Simulation summary

Task: estimate the r²SCAN result for Au4InY2Zn in No. 123.
Answer: Re(ε) at 633 nm -17 and Im(ε) at 633 nm 11

Task: estimate the r²SCAN result for ScMnCoGe2 in I-4m2.
Answer: Re(ε) at 633 nm 2.0 and Im(ε) at 633 nm 18